Task: estimate the HSE06 on r2SCAN+rVV10 geometries result for gadolinium-doped zinc blende Al0.83Sc0.17N, 16.7 at.% on the cation sublattice (σ = 0, single SQS configuration, Al32Sc8Gd8N48) (remark: not checked against measurements; 4f levels left out).
Answer: VBO vs. wurtzite phase, anion-site alignment -0.06 eV and CBO with respect to the wurtzite phase (anion-aligned, positive if higher than in wurtzite) -0.39 eV

Q: What does RPBE//r2SCAN+rVV10 give for the reaction MoO2Cl2 → MoOCl2* + O* (dissociative adsorption) on bare Co(0001) surface (periodic surface cell, 0.84 nm²) (remark: r2SCAN+rVV10 missed its lab check on barriers; other bonds change too)?
A: The forward barrier from an intermediate state is 0.87 eV, the ΔE_TS with reactants at infinite separation as reference is 0.29 eV and the reverse barrier relative to an intermediate state is 0.47 eV.

Q: What does r2SCAN+rVV10 give for monoclinic (P21/c) HfO2 with N on 3.12% of the anion sites and F on 3.12% of the anion sites (stress-free, Hf32O60N2F2 cell) (remark: not checked against measurements)?
A: The pseudocubic lattice parameter, shortest axis is 5.108 Å, the intermediate pseudocubic lattice parameter is 5.178 Å and the maximum pseudocubic lattice parameter is 5.277 Å.

Q: What does DFT-r2SCAN give for a Zn atom (bonded to 4 O; 2.61 Å from the defect) at an O vacancy (charge 0; the missing O was bonded to 1 In, 1 Ga and 1 Zn; nearest metals Zn at 1.6 Å, Ga at 1.8 Å, In at 2.5 Å, Zn at 2.6 Å and In at 3.1 Å) in a-InGaZnO4 at a low density of 5.24 g/cm³ (remark: such values missed their lab check; a learned potential made the glass)?
A: The ⁶⁷Zn NQCC (C_Q) is 9.0 MHz and the η (EFG) is 0.22.

Q: What does rev-vdW-DF2 give for the band of the bend of OH bonded to two Hf (mixed with the Hf-O stretch of OH bonded to two Hf; the 4th highest in wavenumber of 5 such; one mode per cell) at the reacting site after the step O-H* + HfBr4 → O-HfBr3* + HBr on hydroxylated (-111) face of monoclinic-phase HfO2 with singly coordinated OH at 2.3 nm⁻² and bridging OH at 2.3 nm⁻² (supercell cross-section 1.3 nm²) (remark: not checked against measurements; the product may have lower forms; less sure, as it couples to atoms that were held)?
A: The infrared band strength per cell for out-of-plane polarisation is 0.2 km/mol.

Q: What does RPBE on r2SCAN geometries give for glide by [1-10] on the (001) slip plane of tetragonal NbAs in I4_1md (slip between atomic layers separated by 1.97 Å) (remark: not checked against measurements)?
A: The unstable stacking-fault energy, also relaxed sideways is 1346 mJ/m².

Task: estimate the r2SCAN+rVV10 result for the etch step (*Si)3SiBr + Br(g) → (*Si)2SiBr2 + *Si• (Br• breaking the Si-Si back bond) on mono-H-terminated Si(111), one H per top-layer Si (1.15 nm^2 surface supercell) (remark: its electronic state is in doubt; the etchant has already bound at the start; the saddle may be that of another motion).
Answer: change in activation energy on including zero-point energy, with the barrier taken from the path's initial configuration -0.04 eV

Q: What does r2SCAN+rVV10 give for layered hexagonal (held flat) AlN with Sc on 33.3% of the cation sites (clamped to the wurtzite phase's (0001) plane at 0% biaxial strain, one quasi-random Al32Sc16N48 cell) (remark: not checked against measurements)?
A: The total energy relative to the wurtzite-structure film is 228.8 meV per formula unit.

Q: What does r2SCAN+rVV10 give for Se-substitutional Cl in freestanding ML 1T-PtSe2 (remark: not checked against measurements)?
A: The neutral-state formation energy with gaseous Cl2 and solid selenium as the reference phases is 0.30 eV.

Task: estimate the r2SCAN with HSE06 band edges result for La on Si's site in ZrSiO4 in I41/amd (in the growth that favours it most, with chemical potentials relative to the elements of -8.22 eV for La and -7.11 eV for Si) (remark: not converged with the cell's size; not checked against measurements).
Answer: formation energy E_f of the defect with charge +2 for a Fermi level at the top of the valence band 4.10 eV, formation energy E_f of the defect with charge +1 for a Fermi level at the top of the valence band 4.82 eV, formation energy E_f of the defect with charge -1 for a Fermi level at the top of the valence band 8.73 eV and energy of defect formation with the Fermi level at the gap centre 5.50 eV

Task: estimate the rev-vdW-DF2 result for solid Ga(C3H9As)Br3 (C3H9As has SMILES C[As](C)C) (2 formula units per primitive cell of the P21/m molecular crystal) (remark: this method missed its lab check on differences between like compounds; probably too high, as the crystal has no thermal expansion or disorder).
Answer: solid-to-vapor entropy change at 1 bar and 298 K 208 J/(mol K)

Task: estimate the RPBE//r2SCAN+rVV10 result for the reaction Ga(hfac)* + Cl* + Hhfac(g) → Ga(hfac)2* + HCl(g) at a top Ga atom (originally bonded to 3 N and 2 Cl) on GaN(0001), with three Cl for every four top Ga atoms (1.05 nm^2 surface supercell) (remark: not checked against measurements; a state may be metastable; crowded by its periodic images; the polar slab has an unscreened field).
Answer: reaction energy ΔE for taking up the ligand 1.89 eV

Task: estimate the ωB97M-V//ωB97X-D3(BJ) result for the gas-phase dissociation MoO2(Me-amd)2⁺ → MoO(Me-amd)2 + O⁺ (Me-amd: N,N'-dimethylacetamidinato) (remark: not checked against measurements).
Answer: dissociation energy D_0 11.19 eV

Q: What does ωB97M-V//ωB97X-D3(BJ) give for the gas-phase dissociation SnH3(NiPr2)⁺ → SnH3 + NiPr2⁺ (rearranged) (remark: not checked against measurements)?
A: The dissociation energy D_0 is 0.46 eV.

Task: estimate the PBE0-D3(BJ) result for the gas-phase reaction Nb(NtBu)(OtBu)3 → Nb(NtBu)(OH)(OtBu)2 + Me2C=CH2 (remark: not checked against measurements).
Answer: molar enthalpy of reaction, Δ_rH_m, at 298 K 82.7 kJ mol⁻¹ and reaction entropy at 298 K and 1 bar 202 J/(mol K)

Task: estimate the ωB97X-D3(BJ) result for the TS for the gas-phase reaction of MoOCl4 with Si(OCH3)(OSiH3)3 to give MoO(CH3O)Cl3 and SiCl(OSiH3)3 (singlet path; second reactant: a molecular model of a methoxy group; surface modeled: silica).
Answer: Si-Cl distance (forming bond) 2.30 Å and MBO of the forming Si–Cl bond 0.63

Q: What does rev-vdW-DF2//r2SCAN+rVV10 give for the reaction WCl5 → WCl4* + Cl* (dissociative adsorption) on bare Rh(111) surface (periodic surface cell, 0.99 nm²) (remark: not checked against measurements; its electronic state is in doubt; r2SCAN+rVV10's magnetism here may be an artefact)?
A: The adsorption energy before reaction (negative if bound) is -3.93 eV, the reaction energy ΔE, separated reactants → product is -4.22 eV and the ΔE_rxn from the separated reactants to the product, at the most favourable site found is -4.41 eV.

Q: What does PBEsol + Boltzmann transport with electron-phonon scattering give for face-centered cubic Li?
A: The phonon contribution to the electrical resistivity at 295 K is 9.72 micro-ohm cm and the phonon-limited electron mean free path at 295 K, calculated as ρλ divided by the phonon-limited resistivity is 9.69 nm.

Q: What does CCSD(T)//PBE0-D3(BJ) give for the gas-phase reaction WO2(OEt)2 → WO2(OEt) + OEt (remark: not checked against measurements)?
A: The enthalpy of bond dissociation at 298 K is 449.7 kJ mol⁻¹.

Q: What does one-shot HSE06 on r2SCAN+rVV10 orbitals and geometries give for a free-standing (111) film of 4 cation layers cut from polar orthorhombic (Pca21) Hf0.5Zr0.5O2 (polar axis c, Hf and Zr in alternate planes, 1×2 cell, with 1 × (O²⁻ added on the positive face and O²⁻ taken off on the negative face) per 91 Å² cell) (remark: this method missed its lab check; the k-mesh can miss a band edge)?
A: The ionisation energy from the bulk band edge (polarisation's positive face) is 8.07 eV and the bulk-based ionization potential (IP) of the negative polar face is 7.89 eV.

Q: What does scalar-relativistic LDA give for an isolated neutral P–S atom pair (lowest state found, impact parameter b = 0, vs. E_cm) (remark: not checked against measurements)?
A: The closest-approach distance at 1000 eV is 0.422 Å and the closest-approach distance at 3000 eV is 0.2568 Å.

Task: estimate the r2SCAN+rVV10//rev-vdW-DF2 result for adsorbed CO2 on Al-terminated θ-CuAl2(001) (remark: the same calculation in rev-vdW-DF2 missed its lab check).
Answer: adsorption energy E_ads (negative = bound) -1.71 eV and formation energy relative to H2O(g), CH4(g) and H2(g) 0.61 eV

Task: estimate the a mean-field microkinetic model on RPBE//rev-vdW-DF2 (worse than guessing on published processes) result for the three-step CpMo(CO)2(NO)–O2–CH3OH sequence for thermal ALD of Mo on Mo(110) (doses: 10 Pa for 2 s then 100 Pa for 10 s then 100 Pa for 10 s, with 5 s purges) (remark: this model missed its lab check; the model has no sink for the precursor's carbon, so any that stays limits growth; saturation is unsure, as dense layers rebuild the surface; self-limited growth).
Answer: net Mo atom uptake per ALD cycle at 400 °C 1.6 atoms/nm²

Q: What does DFT-HSE06 give for Cl_O–V_Zr in monoclinic ZrO2 in P2_1/c (ground-state configuration in each charge state) (remark: not checked against measurements)?
A: The formation energy change ΔE_form at the VBM for defect charge -3 and a -1.5% hydrostatic change in cell volume is 162 meV, the formation energy change ΔE_form at the VBM for defect charge -3 and a +1.5% hydrostatic change in cell volume is -155 meV, the change in defect formation energy at -2% biaxial strain in the (001) plane for charge state -3, with the Fermi level at the VBM is 529 meV, the change in defect formation energy at +2% biaxial strain in the (001) plane for charge state -3, with the Fermi level at the VBM is -473 meV, the strain-induced shift in formation energy for charge state q = -3 with E_F at the valence band maximum, uniaxial stress along [100], ε = -1% is 127 meV and the strain-induced shift in formation energy for charge state q = -3 with E_F at the valence band maximum, uniaxial stress along [100], ε = +1% is -138 meV.